## O vacancy filled by one H in amorphous In-Ga-Sn oxide, In:Ga:Sn atomic ratio 4:1:1, Fermi energy set to the CBM, with respect to ½O₂ and ½H₂
HSE06 (relaxed in HSE06) results
remark: a learned potential made the glass; not checked against measurements; some of its traps are shallow in r2SCAN, and may ionise in a larger cell; at some sites another trap is over 1 eV lower
standard deviation of the formation energy over sites, charge state -1: 0.56 eV

## interstitial O in amorphous In-Ga-Zn oxide (In:Ga:Zn = 10:1:1), Fermi level at the conduction band minimum, against ½O2
DFT (r2SCAN) results
remark: a learned potential made the glass; not checked against measurements, and a related check on crystals missed
standard deviation of the formation energy over sites, charge state 0: 0.20 eV

## V_O in a-In-Ta-O (In:Ta = 5:1), electron chemical potential at the CBM, ½O₂ as the reservoir
DD-PBE0 results
remark: a learned potential made the glass; not checked against measurements; single trapped electrons weren't searched, and may be lower in hybrids; some of its traps are shallow in r2SCAN, and may ionise in a larger cell; at some sites another trap is over 1 eV lower
standard deviation of the formation energy over sites, charge state 0: 0.63 eV

## H_i in a-Sn-Zn-O (Sn:Zn = 2:1), electron chemical potential at the CBM, ½H₂ as the reservoir
HISS results
remark: a learned potential made the glass; not checked against measurements; some of its traps are shallow in r2SCAN, and may ionise in a larger cell
standard deviation of the formation energy over sites, charge state -1: 0.68 eV